* bare Ru(0001), reaction Hf(OtBu)4 → C16H35HfO4* + H* (by C-H scission; Hf(OtBu)4 = tetrakis(tert-butoxo)hafnium) at a full inhibitor layer of acetic acid (bound by AcOH → C2H3O2* + ½ H2; 7.6 per nm²), less one molecule per cell,, 1.57 nm² cell: r²SCAN+rVV10 Bader charge of the reacting Ru atom at the transition state 0.14 e, Bader charge of the reacting C atom at the transition state -0.20 e, Bader charge of the reacting H atom at the transition state -0.08 e